Simulation summary

HSE06 gives Ga2Al4IrCe [P4/mmm] (+4.5% shear deformation between [110] and [001]) a computed energy gap of 0.0 eV.
Experiment gives unstrained TaB2 (phase not stated) a band gap of 0 eV (metallic, no gap). PBEsol predicts that TaB2 [P6/mmm] (same cell size and shape as CrB2) has a computed energy gap of 0.0 eV.